Q: What does HSE06@PBE give for the (010) ordered AlAs<sub>0.75</sub>Sb<sub>0.25</sub> surface (space group Cm) (4.1 Å film)?
A: The ionization energy is 5.88 eV.

Q: What does PBEsol give for the (11-20) ordered SnSe<sub>0.5</sub>Te<sub>0.5</sub> surface (space group R-3m) (8.6 Å film)?
A: The ionization energy is 4.55 eV.

Q: What does HSE06@PBE give for a sheet of Ge2SbAlSe5 (space group P3m1) (1 layer) (remark: doubtful)?
A: The ionization energy is 4.84 eV.

Task: estimate the PBE result for a two-dimensional crystal of Sb<sub>2</sub>Se<sub>2</sub>Te.
Answer: ionization energy 5.52 eV

Task: estimate the PBE+rVV10L result for the (10-10) surface of wurtzite HgS (space group P63mc) (14.7 Å film).
Answer: ionization energy 5.60 eV
Measurements on HgS (phase not stated) find an ionisation energy of 5.9 eV (photoelectric threshold).

Task: estimate the LDA result for the (11-20) ordered Sn<sub>0.5</sub>Ge<sub>0.5</sub>Se<sub>0.5</sub>Te<sub>0.5</sub> surface (space group R3m) (4.2 Å film).
Answer: ionization energy 4.84 eV

Q: What does HSE06@PBE give for the (0001) alpha-quartz silica surface (space group P3<sub>2</sub>21) (10.9 Å film)?
A: The ionization energy is 9.75 eV.
In the lab, SiO2 (amorphous) shows an ionisation energy of 9.4 eV.

Task: estimate the r²SCAN result for the (10-10) surface of wurtzite GaAs (space group P63mc) (13.8 Å film).
Answer: ionization energy 5.10 eV
Experiment gives GaAs (F-43m) an ionisation energy of 5.5 eV (photoemission threshold).

Q: What does HSE06@PBE give for the (11-20) surface of KYS2 (space group R-3m) (6.1 Å film)?
A: The ionization energy is 4.96 eV.

Q: What does LDA give for the (110) zinc-blende gallium phosphide surface (7.8 Å film)?
A: The ionization energy is 5.46 eV.
In experiments on it, the ionisation energy is 5.98 eV (single crystal, (110) face, 1x1 surface).

Q: What does HSE06@PBE give for a two-dimensional crystal of ordered SnS<sub>1.5</sub>Se<sub>0.5</sub> (space group Cm) (1 layer) (remark: doubtful)?
A: The ionization energy is 6.96 eV.

Task: estimate the rVV10 result for a two-dimensional crystal of ScGe<sub>2</sub>SbS<sub>5</sub> (space group P3m1) (1 layer) (remark: doubtful).
Answer: ionization energy 5.49 eV

Task: estimate the PBE result for the (11-20) ordered Mg<sub>0.5</sub>Hg<sub>0.5</sub>Se<sub>0.5</sub>Te<sub>0.5</sub> surface (space group P3m1) (8.9 Å film).
Answer: ionization energy 5.68 eV

Q: What does HSE06@PBE give for the (100) Zn<sub>2</sub>CdTe<sub>3</sub> surface (space group I-4m2) (6.6 Å film)?
A: The ionization energy is 5.61 eV.

Task: estimate the HSE06@PBE result for a two-dimensional crystal of hafnium oxide (space group P-3m1) (2 layers).
Answer: ionization energy 9.10 eV

Task: estimate the HSE06 result for the (11-20) surface of Sc3AlN4 (space group R-3m) (7.7 Å film).
Answer: ionization energy 3.86 eV